{"formula": "rhombohedral K3Pm3ZrS8", "sg": "R-3m, #166", "xc": "r²SCAN+rVV10", "volume [Å³/atom]": 27.8}
{"formula": "Sr4LaIn5", "sg": "P4/mmm", "xc": "DFT (r2SCAN)", "volume [Å³/atom]": 32.9}